Relaxed structures from a DFT study of Cd on Zn's site at the threading screw (c-type) dislocation in ZnO (P63mc)

They can include metastable forms and reference structures, such as a clean host or a free molecule. Learned potentials proposed many of the starting structures, and made any amorphous part.

The defect in the dipole's cell (CdO336Zn335, charge +2), relaxed in r2SCAN:
672
Lattice="17.7143 -19.567 2.6031 20.9673 19.567 -2.603 0 0 10.4225" pbc="T T T"
O 27.648 12.12 -1.491
O 18.049 12.108 -1.413
O 16.461 14.883 -1.423
O 21.232 12.129 -1.278
O 24.445 12.127 -1.303
O 19.614 14.966 -1.181
Zn 14.761 10.236 -1.068
O 22.834 14.954 -1.118
Zn 16.402 7.478 -0.858
Zn 27.7 10.239 -0.91
Zn 16.386 12.996 -0.879
O 21.205 17.771 -0.864
Zn 26.102 7.427 -0.766
Zn 18.01 10.24 -0.803
Zn 19.62 7.439 -0.671
Zn 21.232 10.248 -0.685
Zn 24.469 10.244 -0.719
Zn 26.085 13.043 -0.71
Zn 19.608 13.06 -0.665
Zn 18.002 4.652 -0.576
Zn 22.861 7.444 -0.638
Zn 22.844 13.047 -0.608
Zn 17.97 15.861 -0.58
Zn 24.508 4.641 -0.511
Zn 21.247 4.654 -0.47
Zn 21.217 15.845 -0.428
Zn 19.643 1.88 -0.224
Zn 22.898 1.875 -0.201
O 5.118 4.649 -0.118
O 32.132 1.869 -0.04
Zn 1.846 0.906 0.075
Zn 5.096 0.895 0.086
Zn 37.254 0.905 0.106
O 8.3 4.766 0.086
Zn 14.614 -0.887 0.2
Zn 24.46 -0.883 0.165
Zn 8.3 0.848 0.196
Zn 33.872 0.919 0.194
O 9.768 2.122 0.179
O 33.992 4.634 0.223
O 29.135 -2.122 0.358
Zn 27.662 -0.798 0.361
O 9.99 7.45 0.421
Zn 16.352 -3.662 0.527
Zn 6.715 3.666 0.497
O 11.458 -4.64 0.625
Zn 26.053 -3.661 0.591
O 11.642 4.638 0.61
O 11.596 10.251 0.571
O 30.963 -4.65 0.714
O 30.789 4.646 0.728
Zn 11.536 1.541 0.762
O 13.215 7.456 0.788
Zn 13.134 -3.59 0.867
Zn 30.878 -1.524 0.881
Zn 32.451 3.569 0.93
Zn 9.822 3.922 0.932
Zn 8.275 6.573 0.856
O 29.242 7.447 0.93
O 14.812 10.262 0.913
Zn 27.605 -6.582 0.962
O 8.277 -4.613 1.094
Zn 29.16 -3.947 1.091
O 32.747 -1.96 1.097
O 13.437 1.992 1.095
O 14.835 4.689 1.141
O 16.43 7.461 1.122
O 27.632 10.245 1.068
O 16.41 13.088 1.099
Zn 11.564 -6.499 1.246
O 9.951 -1.72 1.208
O 27.642 4.605 1.211
Zn 11.538 6.522 1.221
O 26.037 7.434 1.21
O 18.025 10.272 1.175
Zn 30.871 -6.538 1.336
O 19.62 7.434 1.308
O 22.833 7.441 1.342
O 21.224 10.27 1.295
O 24.432 10.27 1.26
O 19.617 13.106 1.315
O 26.036 13.093 1.271
Zn 9.95 -9.323 1.385
O 5.093 -4.615 1.396
O 29.325 1.7 1.406
O 18 4.605 1.404
Zn 30.918 6.497 1.365
Zn 13.141 9.329 1.385
O 22.825 13.09 1.37
O 17.999 15.933 1.402
Zn 9.969 -3.7 1.517
O 21.224 4.614 1.511
O 24.452 4.613 1.471
Zn 29.302 9.316 1.544
Zn 14.749 12.123 1.541
Zn 8.344 -6.515 1.615
O 6.701 -1.809 1.577
Zn 29.328 3.693 1.646
O 21.215 15.902 1.551
Zn 32.505 -3.815 1.682
O 3.482 -1.805 1.725
O 35.681 -1.756 1.661
O 16.355 1.768 1.672
O 26.071 1.807 1.688
Zn 13.148 3.832 1.663
Zn 27.699 6.511 1.727
Zn 14.759 6.582 1.656
Zn 16.375 9.341 1.699
Zn 27.66 12.083 1.748
O 19.6 1.804 1.758
O 22.847 1.808 1.782
Zn 26.064 9.309 1.805
Zn 17.985 12.13 1.822
Zn 16.355 14.928 1.792
Zn 17.981 6.516 1.903
Zn 19.603 9.319 1.885
Zn 22.836 9.325 1.925
Zn 24.448 12.123 1.927
Zn 6.748 -3.743 2.001
Zn 16.343 3.724 2.002
Zn 21.222 6.524 2.013
Zn 24.459 6.525 1.966
Zn 21.209 12.128 1.952
O 17.931 -0.991 2.094
O 21.209 -0.978 2.093
O 1.852 0.987 2.058
O 5.124 0.986 2.074
O 37.25 1.006 2.089
Zn 26.098 3.748 2.098
Zn 19.576 14.934 2.051
Zn 22.824 14.915 2.112
Zn 3.496 -3.732 2.158
O 14.568 -1.043 2.232
O 24.476 -0.979 2.151
O 8.352 1.009 2.196
O 33.868 1.092 2.221
Zn 19.593 3.734 2.186
Zn 22.843 3.737 2.212
Zn 8.247 -0.928 2.283
Zn 34.009 -0.908 2.272
Zn 11.05 -0.651 2.266
Zn 14.639 0.962 2.299
O 19.572 -14.916 2.423
O 19.579 -3.75 2.374
O 22.835 -3.748 2.406
Zn 5.105 -0.956 2.431
O 27.715 -0.997 2.355
Zn 30.413 0.606 2.442
Zn 27.613 0.953 2.429
Zn 21.193 17.699 2.366
O 16.297 -14.919 2.512
O 16.324 -3.751 2.506
Zn 1.865 -0.945 2.468
Zn 37.3 -0.936 2.456
Zn 17.969 0.949 2.463
Zn 21.217 0.953 2.504
Zn 24.458 0.963 2.513
O 6.748 3.754 2.488
O 17.952 -12.134 2.619
O 21.203 -12.122 2.592
O 19.583 -9.327 2.634
O 17.964 -6.529 2.61
O 21.205 -6.527 2.559
O 26.085 -3.751 2.579
O 24.422 -12.087 2.719
O 22.818 -9.31 2.672
O 24.455 -6.533 2.669
O 11.536 1.111 2.694
O 14.703 -12.124 2.81
O 16.346 -9.341 2.75
O 14.724 -6.569 2.818
Zn 19.573 -1.828 2.809
Zn 22.823 -1.826 2.841
Zn 3.482 1.827 2.789
O 8.347 6.56 2.833
O 26.071 -9.341 2.866
O 27.679 -6.561 2.939
O 13.08 -3.79 2.856
Zn 16.302 -1.807 2.861
O 30.912 -1.158 2.854
Zn 6.706 1.825 2.909
Zn 35.632 1.823 2.867
O 9.948 3.843 2.883
O 32.417 3.796 2.921
Zn 17.953 -15.882 2.991
Zn 21.192 -15.888 2.98
O 13.099 -9.319 3.016
O 29.277 -3.828 3.043
Zn 26.04 -1.827 2.996
O 9.986 9.31 3.022
O 11.463 -12.116 3.128
Zn 17.976 -4.625 3.124
Zn 21.198 -4.626 3.072
Zn 5.09 4.629 3.103
Zn 14.717 -15.899 3.162
Zn 19.586 -13.086 3.17
Zn 22.801 -13.087 3.224
Zn 19.594 -7.447 3.227
O 11.491 -6.506 3.226
Zn 24.418 -4.631 3.173
Zn 9.813 1.916 3.225
O 11.6 6.49 3.203
Zn 16.359 -13.091 3.274
Zn 17.988 -10.28 3.293
Zn 21.197 -10.266 3.259
Zn 16.392 -7.465 3.348
Zn 22.803 -7.434 3.262
O 30.926 -6.506 3.317
Zn 14.778 -4.674 3.321
O 30.848 6.511 3.348
Zn 24.395 -10.24 3.386
O 9.882 -9.31 3.363
Zn 13.2 -1.931 3.417
Zn 29.177 -1.91 3.382
Zn 8.248 4.677 3.393
Zn 34.123 4.677 3.378
O 13.206 9.287 3.365
Zn 13.134 -13.085 3.527
Zn 14.765 -10.267 3.48
Zn 26.004 -7.468 3.454
Zn 27.564 -4.687 3.496
O 9.772 -3.834 3.488
Zn 32.551 1.947 3.487
O 29.245 9.318 3.525
O 14.815 12.105 3.52
Zn 27.639 -10.248 3.646
Zn 13.167 -7.454 3.647
O 8.249 -6.546 3.595
O 13.141 3.583 3.63
O 29.136 3.827 3.62
O 14.791 6.454 3.63
Zn 9.922 7.44 3.639
O 32.512 -3.637 3.655
O 27.612 6.549 3.709
O 16.413 9.283 3.677
O 27.628 12.113 3.727
Zn 11.551 -10.265 3.796
Zn 29.246 -7.444 3.765
Zn 11.548 -4.627 3.823
O 26.022 9.324 3.785
Zn 11.538 10.245 3.804
O 18.028 12.109 3.799
O 16.441 14.922 3.768
Zn 11.474 4.639 3.864
Zn 30.91 4.636 3.931
O 18.007 6.461 3.882
O 24.428 6.482 3.948
O 19.624 9.289 3.863
O 22.829 9.307 3.905
O 21.224 12.13 3.933
O 24.435 12.146 3.906
Zn 9.948 -7.456 4.013
Zn 30.838 -4.653 3.95
O 6.678 -3.646 3.99
O 11.352 -1.361 3.986
O 16.376 3.644 3.979
O 21.222 6.48 3.991
Zn 13.125 7.435 4.035
O 19.61 14.957 4.034
O 3.462 -3.67 4.138
O 30.726 1.334 4.149
O 26.037 3.659 4.088
Zn 29.306 7.456 4.146
Zn 14.753 10.235 4.144
O 22.833 14.961 4.093
O 19.6 3.675 4.164
O 22.822 3.676 4.191
Zn 32.331 -1.789 4.341
O 8.185 -0.797 4.263
O 34.039 -0.78 4.28
O 14.613 0.841 4.298
Zn 14.694 4.609 4.336
Zn 16.355 7.43 4.349
Zn 27.684 10.235 4.31
Zn 16.37 13.031 4.316
O 21.205 17.769 4.348
Zn 8.268 -4.763 4.37
Zn 9.56 -2.144 4.358
O 1.847 -0.884 4.447
O 5.057 -0.875 4.411
O 37.295 -0.871 4.434
O 27.54 0.823 4.413
O 17.943 0.892 4.44
Zn 12.778 1.732 4.356
Zn 17.984 10.235 4.403
O 21.198 0.896 4.484
O 24.417 0.886 4.495
Zn 28.935 2.146 4.496
Zn 27.627 4.769 4.48
Zn 19.59 7.439 4.537
Zn 26.046 7.484 4.453
Zn 21.213 10.25 4.527
Zn 24.445 10.268 4.495
Zn 19.595 13.051 4.546
Zn 26.076 13.058 4.503
Zn 5.095 -4.653 4.622
Zn 17.947 4.639 4.637
Zn 22.83 7.456 4.575
Zn 22.831 13.056 4.605
Zn 17.965 15.843 4.643
Zn 21.204 4.659 4.741
Zn 24.442 4.665 4.697
O 16.35 -1.871 4.85
O 19.598 -1.871 4.791
O 22.855 -1.875 4.824
Zn 35.627 -1.846 4.835
O 3.523 1.878 4.771
Zn 16.25 1.856 4.803
Zn 21.211 15.843 4.783
Zn 6.667 -1.872 4.897
O 6.82 1.861 4.893
O 35.712 1.906 4.852
O 17.949 -15.805 4.971
O 21.207 -15.816 4.96
Zn 3.461 -1.877 4.964
O 26.12 -1.877 4.984
Zn 19.561 1.878 4.979
Zn 22.805 1.887 5.02
Zn 26.003 1.903 5.008
O 14.694 -15.798 5.139
O 19.592 -13.035 5.149
O 17.968 -4.645 5.104
O 21.22 -4.649 5.053
O 5.155 4.642 5.086
O 22.831 -13.033 5.204
O 21.216 -10.238 5.239
O 19.597 -7.442 5.206
O 22.841 -7.436 5.241
O 24.478 -4.653 5.156
O 10.15 1.879 5.153
O 16.342 -13.031 5.253
O 17.984 -10.254 5.271
O 16.381 -7.479 5.325
O 14.79 -4.764 5.302
Zn 17.983 -0.886 5.317
Zn 21.218 -0.894 5.323
Zn 1.889 0.906 5.287
Zn 5.146 0.895 5.304
Zn 37.339 0.904 5.313
Zn 17.94 -17.73 5.395
O 24.447 -10.233 5.363
O 26.076 -7.464 5.431
O 13.324 -2.121 5.396
O 29.385 -1.884 5.366
Zn 24.452 -0.883 5.384
Zn 14.783 -0.842 5.414
Zn 8.49 0.889 5.4
Zn 34.169 0.877 5.448
O 8.411 4.646 5.362
O 34.157 4.809 5.358
O 13.104 -12.991 5.502
O 14.73 -10.225 5.458
O 27.698 -4.681 5.468
Zn 27.697 -0.853 5.53
O 32.73 2.198 5.452
O 13.101 -7.448 5.63
Zn 19.601 -3.675 5.608
Zn 22.828 -3.682 5.636
O 10.006 7.441 5.619
Zn 19.584 -14.94 5.653
O 29.326 -7.464 5.746
Zn 16.37 -3.662 5.717
Zn 6.741 3.662 5.729
Zn 16.357 -14.939 5.751
Zn 21.199 -12.12 5.824
O 11.493 -10.247 5.778
Zn 17.996 -6.48 5.836
Zn 21.208 -6.481 5.794
O 11.449 -4.634 5.822
Zn 26.039 -3.673 5.831
O 11.636 4.639 5.836
O 11.599 10.244 5.784
Zn 17.99 -12.135 5.852
Zn 19.599 -9.302 5.866
Zn 22.806 -9.291 5.91
Zn 24.43 -6.486 5.905
O 30.943 -4.656 5.928
O 30.813 4.646 5.932
Zn 14.78 -12.109 6.027
Zn 24.393 -12.105 5.966
Zn 16.402 -9.331 5.983
O 9.876 -7.451 5.996
Zn 11.554 -1.543 5.972
O 13.205 7.438 6.012
Zn 26.03 -9.322 6.099
Zn 14.814 -6.575 6.067
Zn 13.268 -3.921 6.147
Zn 30.994 1.676 6.081
Zn 9.96 3.586 6.074
Zn 8.332 6.49 6.052
O 29.235 7.473 6.13
O 14.81 10.252 6.122
Zn 13.166 -9.321 6.245
Zn 27.642 -6.532 6.165
Zn 29.234 -3.7 6.19
Zn 32.661 3.991 6.242
O 8.255 -4.684 6.347
O 9.656 -1.987 6.305
O 14.815 4.61 6.31
O 16.415 7.436 6.326
O 27.645 10.287 6.289
O 16.432 13.049 6.296
Zn 11.563 -12.12 6.372
Zn 11.553 -6.521 6.429
O 32.535 -1.805 6.382
O 13.14 1.719 6.427
O 29.085 1.993 6.448
O 26.028 7.47 6.432
O 18.027 10.249 6.381
O 27.626 4.688 6.458
Zn 11.526 6.496 6.458
O 19.622 7.43 6.518
O 21.228 10.27 6.507
O 24.433 10.286 6.474
O 19.624 13.099 6.527
O 26.051 13.11 6.483
Zn 9.952 -9.324 6.593
Zn 30.855 -6.522 6.564
O 5.09 -4.599 6.603
O 18.002 4.612 6.621
Zn 30.912 6.537 6.551
O 22.835 7.443 6.555
Zn 13.144 9.313 6.595
O 22.833 13.097 6.583
O 18.012 15.934 6.63
Zn 13.122 3.698 6.731
O 21.233 4.614 6.722
O 24.458 4.612 6.678
Zn 14.756 12.115 6.739
Zn 32.471 -3.74 6.787
O 35.685 -1.792 6.826
O 16.39 1.811 6.8
Zn 14.748 6.511 6.829
Zn 29.309 9.341 6.758
O 21.23 15.904 6.762
Zn 8.332 -6.578 6.863
Zn 9.94 -3.83 6.871
O 3.489 -1.797 6.946
O 6.734 -1.763 6.87
Cd 30.636 -0.934 6.922
Zn 16.37 9.318 6.9
O 19.613 1.81 6.963
O 22.865 1.807 7.002
O 26.125 1.78 6.98
Zn 29.308 3.863 7.007
Zn 27.69 6.588 6.982
Zn 26.072 9.35 7.026
Zn 18.002 12.102 7.031
Zn 16.403 14.863 7.02
Zn 17.98 6.523 7.112
Zn 19.61 9.314 7.096
Zn 22.842 9.328 7.138
Zn 24.463 12.141 7.139
Zn 6.746 -3.719 7.203
Zn 16.344 3.745 7.222
Zn 21.225 6.524 7.225
Zn 24.462 6.526 7.181
Zn 21.22 12.128 7.165
O 17.964 -0.979 7.305
O 21.233 -0.974 7.306
O 1.882 0.987 7.271
O 5.16 0.998 7.288
O 37.302 0.995 7.3
Zn 26.103 3.742 7.312
Zn 19.597 14.928 7.261
Zn 22.844 14.923 7.323
O 17.979 -17.677 7.377
Zn 3.495 -3.725 7.377
O 14.734 -1.006 7.416
O 24.506 -0.978 7.368
O 8.526 1.049 7.432
O 34.093 1.003 7.428
Zn 19.599 3.738 7.392
Zn 22.851 3.738 7.431
Zn 8.444 -0.955 7.5
Zn 34.051 -0.946 7.468
Zn 12.039 0.648 7.479
Zn 14.843 0.931 7.502
O 19.605 -14.912 7.634
O 19.599 -3.743 7.589
O 22.852 -3.747 7.616
O 27.856 -0.996 7.56
Zn 21.223 17.704 7.575
O 16.351 -14.9 7.73
O 16.343 -3.748 7.708
Zn 1.864 -0.944 7.681
Zn 5.117 -0.942 7.657
Zn 37.288 -0.947 7.656
Zn 17.985 0.962 7.662
Zn 21.229 0.958 7.717
Zn 24.487 0.965 7.741
Zn 27.831 1.023 7.683
O 6.765 3.754 7.708
O 17.981 -12.122 7.831
O 21.228 -12.125 7.805
O 19.6 -9.325 7.845
O 17.98 -6.525 7.817
O 21.22 -6.529 7.773
O 26.103 -3.732 7.81
O 24.467 -12.129 7.941
O 22.84 -9.322 7.887
O 24.466 -6.526 7.884
O 11.552 -1.112 7.908
O 30.909 1.002 7.941
O 14.763 -12.057 8.006
O 16.372 -9.317 7.961
O 14.746 -6.555 8.045
Zn 19.601 -1.821 8.026
Zn 3.513 1.833 7.997
O 8.363 6.566 8.028
O 26.08 -9.344 8.076
O 27.695 -6.565 8.14
O 13.142 -3.84 8.098
Zn 16.379 -1.821 8.132
Zn 22.849 -1.825 8.052
Zn 6.788 1.809 8.06
Zn 35.723 1.819 8.15
O 10.013 3.789 8.064
Zn 17.989 -15.88 8.207
Zn 21.222 -15.886 8.19
O 13.107 -9.303 8.226
O 29.325 -3.76 8.187
Zn 26.107 -1.791 8.172
O 32.49 3.791 8.177
O 9.982 9.311 8.234
Zn 17.998 -4.624 8.326
Zn 21.217 -4.627 8.284
Zn 5.109 4.622 8.324
Zn 14.763 -15.885 8.354
Zn 19.607 -13.084 8.384
Zn 22.823 -13.095 8.439
O 11.486 -12.094 8.356
Zn 19.607 -7.446 8.438
O 11.49 -6.486 8.413
Zn 24.437 -4.623 8.395
Zn 13.274 -1.916 8.444
Zn 32.614 1.839 8.447
O 11.6 6.503 8.439
Zn 16.383 -13.073 8.481
Zn 18.004 -10.272 8.508
Zn 21.212 -10.269 8.472
Zn 22.819 -7.441 8.473
O 30.92 -6.506 8.545
Zn 8.312 4.669 8.528
O 30.851 6.478 8.532
Zn 24.418 -10.27 8.592
O 9.885 -9.281 8.575
Zn 16.416 -7.453 8.576
Zn 14.842 -4.676 8.61
Zn 27.623 -4.68 8.647
Zn 9.89 1.93 8.625
O 13.208 9.303 8.575
Zn 14.789 -10.218 8.699
Zn 26.018 -7.468 8.656
O 13.322 3.831 8.703
Zn 34.188 4.657 8.677
O 29.253 9.291 8.736
O 14.83 12.101 8.721
Zn 13.211 -12.963 8.765
Zn 13.168 -7.435 8.848
O 8.299 -6.451 8.838
O 32.587 -3.759 8.776
O 9.947 -3.583 8.839
Zn 29.11 -1.948 8.838
O 14.844 6.542 8.81
Zn 27.643 -10.265 8.855
Zn 9.921 7.442 8.86
O 16.434 9.315 8.88
Zn 11.555 -10.233 9.011
Zn 29.247 -7.454 8.984
O 29.331 3.542 8.961
Zn 11.543 4.623 9.035
O 27.673 6.44 8.954
O 26.05 9.286 9.003
Zn 11.535 10.241 9.014
Zn 11.613 -4.638 9.075
Zn 30.859 -4.637 9.139
O 18.029 6.472 9.094
O 19.641 9.288 9.075
O 22.843 9.297 9.116
Zn 9.965 -7.431 9.246
O 6.713 -3.639 9.181
O 30.935 -1.131 9.238
O 11.741 1.357 9.199
O 16.419 3.647 9.212
Zn 30.984 4.626 9.176
O 21.246 6.475 9.203
O 24.456 6.463 9.158
Zn 13.143 7.448 9.227
O 26.094 3.643 9.285
O 3.488 -3.667 9.355
O 19.641 3.673 9.372
O 22.867 3.672 9.407
Zn 29.33 7.431 9.377
Zn 8.391 -4.607 9.544
Zn 32.703 -1.99 9.525
O 8.467 -0.834 9.501
O 34.177 -0.764 9.478
O 14.915 0.798 9.482
Zn 6.734 -7.424 9.558
Zn 10.288 -1.734 9.564
O 5.141 -0.884 9.634
O 37.332 -0.864 9.638
O 18.046 0.881 9.642
Zn 13.533 2.141 9.574
Zn 14.824 4.76 9.588
O 1.882 -0.885 9.66
O 21.271 0.895 9.696
O 24.54 0.895 9.717
O 27.908 0.861 9.663
Zn 27.784 4.592 9.66
Zn 5.138 -4.631 9.835
Zn 29.824 1.71 9.756
Zn 6.83 -1.851 10.004
O 19.583 -1.868 10.008
O 22.858 -1.869 10.035
O 3.48 1.877 9.98
O 6.736 1.877 10.049
O 16.282 -1.858 10.116
Zn 35.697 -1.843 10.098
Zn 16.429 1.874 10.121
Zn 26.229 1.86 10.116
O 35.56 1.87 10.137
O 17.967 -15.808 10.188
O 21.221 -15.81 10.17
Zn 3.516 -1.866 10.164
O 26.132 -1.855 10.162
O 14.715 -15.813 10.345
O 17.942 -4.638 10.309
O 21.211 -4.643 10.265
O 19.591 -13.028 10.362
O 22.831 -13.04 10.418
O 19.581 -7.434 10.418
O 24.473 -4.645 10.375
O 12.961 -1.88 10.371
O 16.342 -13.025 10.463
O 17.967 -10.237 10.486
O 21.208 -10.235 10.45
O 22.831 -7.433 10.451
Zn 17.953 -0.89 10.533
Zn 21.214 -0.896 10.533
Zn 17.975 -17.734 10.616
O 24.437 -10.242 10.568
O 26.048 -7.49 10.634
O 16.34 -7.438 10.552
O 27.649 -4.76 10.626
O 14.685 -4.647 10.578
O 13.119 -13.021 10.741
O 14.723 -10.225 10.677
O 13.085 -7.443 10.828
Zn 19.586 -3.676 10.817
Zn 22.822 -3.677 10.848
Zn 16.374 -14.934 10.949
Zn 19.599 -14.934 10.865
Zn 21.203 -12.119 11.035
O 11.491 -10.253 10.988
O 29.319 -7.462 10.967
Zn 21.2 -6.478 11.003
Zn 17.988 -12.122 11.062
Zn 19.593 -9.296 11.077
Zn 22.803 -9.291 11.115
Zn 17.982 -6.472 11.055
Zn 24.423 -6.482 11.11
Zn 24.403 -12.118 11.163
Zn 16.385 -9.3 11.198
O 9.887 -7.446 11.222
Zn 14.789 -12.103 11.257
Zn 26.016 -9.341 11.309
Zn 14.758 -6.494 11.265
Zn 13.159 -9.308 11.459
Zn 11.558 -12.128 11.572
O 17.917 -17.687 12.599
